First-principles data

With DFT-r2SCAN, we obtain for GaZn2Ru in P2_1/m a reflectance at a wavelength of 450 nm of 43 %, a reflectance at a wavelength of 550 nm of 47 %, a reflectance at a wavelength of 633 nm of 50 % and a reflectance at a wavelength of 650 nm of 50 %. Calculations on ordered PbZr0.5Ti0.5O3 in R3 with DFT-r2SCAN yield a Pb 6s electron count per atom (filled states) of 1.8, an occupied Pb 6s band centre relative to the VBM of -5.47 eV, a Pb 6p electron count per atom (filled states) of 0.9, an occupied Pb 6p band centre relative to the VBM of -3.11 eV, a Zr 4d electron count per atom (filled states) of 1.8 and an occupied Zr 4d band centre relative to the VBM of -3.40 eV. Calculations on PdAcBr in P-3m1 with r2SCAN+rVV10 yield a m* of holes parallel to the (001) plane of 0.58 m₀ and an effective hole mass along the crystallographic c axis of 9.3 m₀. With DFT-r2SCAN, we obtain for MnFeZn2 in I4/mmm a mean Mn Bader volume of 12.2 Å^3, a mean Fe Bader volume of 13.1 Å^3 and a mean Zn Bader volume of 13.5 Å^3. Calculations on AuNdGe in P6_3mc with DFT-r2SCAN yield a reflectance at a wavelength of 450 nm of 43 %, a reflectance at a wavelength of 550 nm of 53 %, a reflectance at a wavelength of 633 nm of 63 % and a reflectance at a wavelength of 650 nm of 64 %. Calculations on Cd2Na2RbF7 in I4/mmm with DFT-r2SCAN yield an E_f of -2.71 eV/atom. With DFT-r2SCAN, we obtain for RbCrSe2 in R3m a net magnetic moment μ of 0.75 μB/atom. Calculations on C14H12N4PbS2 in Pc with r2SCAN+rVV10 yield an elastic modulus c11 of 15.9 GPa, an elastic modulus c12 of 11.2 GPa, an elastic modulus c13 of 9.7 GPa, an elastic modulus c22 of 19.5 GPa, an elastic modulus c23 of 11.5 GPa and an elastic modulus c33 of 41.4 GPa. Calculations on RhRb2Br2Cl4 in I4/mmm with r2SCAN+rVV10 yield a minimum rhodium–chlorine bond distance d_min of 2.34 Å, a minimum rhodium–bromine bond distance d_min of 2.45 Å and a minimum rubidium–chlorine bond distance d_min of 3.47 Å. Calculations on PtCu4Zn3 in Pmma with DFT-r2SCAN yield a V/N of 12.7 Å3/atom. Experimentally, CdTe (F-43m) has a cohesive energy of 2.2 eV per atom. Experimentally, CdTe (cubic, F-43m) has a density of 5.85 g/cm³. Experimentally, CdTe (zincblende, F-43m) has a formation enthalpy of -22.1 kcal/mol. With r2SCAN+rVV10, we obtain for CdTe in I4/m an E_above_hull of 138 meV/atom, an E_coh of 2.30 eV/atom, a ρ_calc of 4.88 g/cm^3 and a formation energy E_f calculated with spin–orbit coupling (SOC) of -0.371 eV/atom. Calculations on Na2HI in P4/nmm with DFT-r2SCAN yield a H 1s electron count per atom (filled states) of 1.6, an occupied H 1s band centre relative to the VBM of -0.55 eV, an I 5p electron count per atom (filled states) of 5.7 and an occupied I 5p band centre relative to the VBM of -1.48 eV. Calculations on Co3La2BaO9 in P-3 with r2SCAN+U yield a Co 3d electron count per atom (filled states) of 7.0, a Co 3d-band center vs. E_F (occupied states) of -3.56 eV, an O 2p electron count per atom (filled states) of 5.0 and an O 2p-band center vs. E_F (occupied states) of -2.64 eV. With r2SCAN+rVV10, we obtain for FrNbTe3 in P63mc an average Bader charge of Fr of 0.79 e, an average Bader charge of Nb of 1.35 e and an average Bader charge of Te of -0.71 e. With r2SCAN+rVV10, we obtain for C2H5ClN4 in P2_1/c an electron density-of-states effective mass of 11 m₀, a conduction-band effective DOS at 300 K of 8.6e+20 cm^-3, a CB1–CB2 separation of 0.00 eV, a hole mass of 5.0 m₀, a density-of-states mass m_d* for holes of 8.3 m₀ and an effective valence band density of states (300 K) of 6e+20 cm^-3. With DFT-r2SCAN, we obtain for CuSrO2I in Cmcm a conduction-band effective mass of 1.70 m₀. With DFT-r2SCAN, we obtain for Y2Ir2In in C2/c an In 5p electron count per atom (filled states) of 2.3 and an In 5p-band center vs. E_F (occupied states) of -2.94 eV. With DFT-r2SCAN, we obtain for B2 CoSi an interband ε_2 at 3 eV of 16 and an interband ε_2 at 5 eV of 8.2. Calculations on RhZr6Te2 in P-62m with DFT-r2SCAN yield a free-carrier plasma frequency of 3.18 eV, an rms Fermi velocity ⟨v_F²⟩^(1/2) of 3.70 ×10⁵ m/s, a resistivity–mean free path product (ρλ) of 18.8 ×10⁻¹⁶ Ω m², a smallest intraband plasma frequency of 1.77 eV, a maximum plasma frequency of 4.90 eV and a ρλ product along the best axis of 8.05 ×10⁻¹⁶ Ω m². Calculations on C16H16O5 in P21 with r2SCAN+rVV10 yield a V/N of 8.7 Å3/atom. Calculations on NbPdPt in Cmcm with DFT-r2SCAN yield a calculated SOC-corrected band gap of 0.00 eV. Calculations on SnIn3Ag3S8 in R-3m with DFT-r2SCAN yield an E_f of -0.53 eV/atom. Calculations on β-U3O8 with r2SCAN+U yield a largest magnetic moment from the spin density integrated over an atomic sphere of 0.90 Bohr magnetons. Calculations on UNiLiS3 in P2_1/m with DFT-r2SCAN yield a μ_0M_s of 0.10 T and a spin polarization at the Fermi level of 84 %.